## amorphous As5S85Se10
r2SCAN+rVV10 results
remark: a learned potential made the glass
density: 2.318 g/cm³
Young's modulus: 9.69 GPa
mean coordination: 2.05
mean bond length: 2.118 Å
formation energy: 0.0708 eV/atom

## melt-quenched amorphous Ta0.61Zr0.39O2.3
r2SCAN with HSE06's shift results
remark: a learned potential made the glass
calculated Tauc gap: 4.71 eV
refractive index at 633 nm: 2.131

## melt-quenched amorphous Ga0.5Si0.3Ge0.2O1.75
r2SCAN results
remark: a learned potential made the glass
static dielectric constant: 7.48

## melt-quenched amorphous Zn0.38In0.32Ge0.3O1.46
r2SCAN+rVV10 results
remark: a learned potential made the glass
density: 5.711 g/cm³
Young's modulus: 92.3 GPa
mean coordination of the cations: 4.77
mean bond length: 1.998 Å
formation energy: -1.71 eV/atom

## melt-quenched amorphous silicon-nitrogen-hydrogen (62 at.% Si, 11 at.% N and 27 at.% H, 2.385 g/cm3)
r2SCAN with HSE06's shift results
remark: a learned potential made the glass; this method failed a lab check: refractive index
refractive index at 633 nm: 3.349

## melt-quenched amorphous Hf0.66Ti0.29Zr0.05Ox
r2SCAN+rVV10 results
remark: a learned potential made the glass
density: 7.753 g/cm³
Young's modulus: 141 GPa
mean coordination of the cations: 6.25
mean bond length: 2.069 Å
formation energy: -3.60 eV/atom

## melt-quenched amorphous silicon magnesium oxynitride (Si0.93Mg0.07O1.501N0.286)
r2SCAN results
remark: a learned potential made the glass
formation energy: -2.547 eV/atom

## melt-quenched amorphous Se0.6Sb0.29Ge0.11
r2SCAN+rVV10 results
remark: a learned potential made the glass
density: 4.949 g/cm³
Young's modulus: 18.9 GPa
mean coordination: 2.57
mean bond length: 2.562 Å
formation energy: -0.187 eV/atom

## melt-quenched amorphous Nb0.77Si0.23O2.39
r2SCAN with HSE06's shift results
remark: a learned potential made the glass
calculated Tauc gap: 4.26 eV
refractive index at 633 nm: 1.984

## melt-quenched amorphous silicon-nitrogen-hydrogen (32 at.% Si, 38 at.% N and 30 at.% H, 2.261 g/cm3)
r2SCAN+rVV10 results
remark: a learned potential made the glass
Young's modulus: 111 GPa
mean bond length: 1.752 Å
formation energy: -0.719 eV/atom
pressure: -0.37 GPa

## melt-quenched amorphous zirconium lanthanum hafnium oxynitride (Zr0.5La0.29Hf0.21O0.851N0.669)
r2SCAN with HSE06's shift results
remark: a learned potential made the glass
calculated Tauc gap: 3.03 eV
refractive index at 633 nm: 2.465

## melt-quenched amorphous Si0.91Ti0.09Ox
HSE06 results
remark: a learned potential made the glass
calculated gap with tail states: 5.78 eV